Simulation summary

chalcophanite (ZnMn₃O₇·3H₂O)
functional: r2SCAN+U+rVV10
∂Eg/∂p: 13.5 meV/GPa
calculated band gap volume deformation potential: -1.13 eV
calculated logarithmic volume derivative of the minimum direct bandgap: -1.18 eV
logarithmic volume derivative of the magnetic moment: 0.24
inverse volume compressibility: 83.9 GPa

Ca1 Ge1 O5 Sn1 (space group C2/c, No. 15)
functional: r2SCAN meta-GGA
∂Eg/∂p: 62.8 meV/GPa
calculated band gap volume deformation potential: -6.87 eV
calculated logarithmic volume derivative of the minimum direct bandgap: -6.87 eV
inverse volume compressibility: 109 GPa

In1 O8 P2 Y1 (space group I4̄m2, No. 119)
functional: r2SCAN meta-GGA
∂Eg/∂p: 63.0 meV/GPa
calculated band gap volume deformation potential: -9.08 eV
calculated logarithmic volume derivative of the minimum direct bandgap: -9.08 eV
inverse volume compressibility: 144 GPa

F6 In1 Pt1 (space group P1̄, No. 2)
functional: r2SCAN meta-GGA
∂Eg/∂p: 27.4 meV/GPa
calculated band gap volume deformation potential: -0.83 eV
calculated logarithmic volume derivative of the minimum direct bandgap: -0.83 eV
logarithmic volume derivative of the magnetic moment: -0.09
inverse volume compressibility: 30.4 GPa

SrLaAgSe3 (space group Pnma)
functional: r2SCAN+rVV10
∂Eg/∂p: -34.4 meV/GPa
calculated band gap volume deformation potential: 1.58 eV
calculated logarithmic volume derivative of the minimum direct bandgap: 1.58 eV
inverse volume compressibility: 45.9 GPa

C9H16O5Si2 (space group C2/c)
functional: r2SCAN+rVV10
∂Eg/∂p: 191 meV/GPa
calculated band gap volume deformation potential: -2.32 eV
calculated logarithmic volume derivative of the minimum direct bandgap: -1.86 eV
inverse volume compressibility: 12.2 GPa

B2 Na2 O10 Te1 Yb2 (space group P2₁/c, No. 14)
functional: r2SCAN meta-GGA
∂Eg/∂p: 9.2 meV/GPa
calculated band gap volume deformation potential: -1.01 eV
calculated logarithmic volume derivative of the minimum direct bandgap: -1.03 eV
logarithmic volume derivative of the magnetic moment: -0.05
inverse volume compressibility: 110 GPa

As1 Ba1 Ca1 Mg1 Sb1 (space group Cmc2₁, No. 36)
functional: r2SCAN+rVV10
∂Eg/∂p: -45.1 meV/GPa
calculated band gap volume deformation potential: 1.89 eV
calculated logarithmic volume derivative of the minimum direct bandgap: 1.55 eV
inverse volume compressibility: 41.8 GPa

C₁₃H₁₇BrO₃ (space group P2₁, No. 4)
functional: r2SCAN+rVV10
∂Eg/∂p: 88.2 meV/GPa
calculated band gap volume deformation potential: -0.77 eV
calculated logarithmic volume derivative of the minimum direct bandgap: 0.80 eV
inverse volume compressibility: 8.8 GPa

SrBeAsH (space group P3m1)
functional: r2SCAN meta-GGA
∂Eg/∂p: -20.1 meV/GPa
calculated band gap volume deformation potential: 1.24 eV
calculated logarithmic volume derivative of the minimum direct bandgap: -0.50 eV
inverse volume compressibility: 61.7 GPa

C₅H₁₂Cl₂N₄OZn (space group P1̄, No. 2)
functional: r2SCAN+rVV10
∂Eg/∂p: -54.4 meV/GPa
calculated band gap volume deformation potential: 0.57 eV
calculated logarithmic volume derivative of the minimum direct bandgap: 0.05 eV
inverse volume compressibility: 10.4 GPa

Cu2MgSiS4 (space group I-42m)
functional: r2SCAN meta-GGA
∂Eg/∂p: 68.8 meV/GPa
calculated band gap volume deformation potential: -5.59 eV
calculated logarithmic volume derivative of the minimum direct bandgap: -5.59 eV
inverse volume compressibility: 81.2 GPa